Pca2_1 Hf0.5Zr0.5O2 (001) slab in vacuum (6 cation layers), each surface takes up 3 H2O per 26 Å² cell, polar direction c, Hf and Zr ordered in alternate layers, face polarities refer to the film as cut; HSE06 on r2SCAN+rVV10 geometries (remark: not checked against measurements; the film left that phase as it relaxed, and what it became depends on the search; some molecules are loosely bound and turn easily; sensitive to the arrangement of H); vacuum level (VL) offset of the +P face with respect to the −P face: 0.87 eV
Pca2_1 HfO2 (011) slab in vacuum (12 cation layers), polar axis along c, clean surfaces; PBEsol on r2SCAN+rVV10 geometries (remark: not checked against measurements; it may have no barrier to the lower form; only metastable); vacuum level (VL) offset of the +P face with respect to the −P face: -3.19 eV
unsupported (0001) nanosheet of 3 cation layers taken from the wurtzite polymorph of GaN (P6_3mc), 2×2 supercell, 3 OH⁻ adsorbed on the positive surface and as many H⁺ on the negative surface per 35 Å² cell; PBEsol on r2SCAN+rVV10 geometries (remark: not checked against measurements; sensitive to the arrangement of H); vacuum level (VL) offset of the +P face with respect to the −P face: 0.63 eV